First-principles data

amorphous HfO₂ surface with an OH density of 6.7 nm⁻², reaction HfCl4 → HfCl3* + Cl* at a full inhibitor layer of hexafluoroacetylacetone (enol) (bound by Hhfac + OH* → C5HO2F6* + H2O; 2.5 per nm²), less one molecule per cell,, A = 1.19 nm², P = 10 Pa | transition-state theory on ωB97M-V//r2SCAN+rVV10 (remark: not checked against measurements; one patch of a glass that a learned potential made; the product can fall back, so it assumes a further step that takes 1 s; the reference layer relaxed to a lower form; with estimated vibrations) | lg(r_net / s⁻¹) per site, competing pathways excluded, T = 150 °C 3.3 | lg(r_net / s⁻¹) per site, competing pathways excluded, T = 250 °C 2.7 | lg(r_net / s⁻¹) per site, competing pathways excluded, T = 350 °C 2.2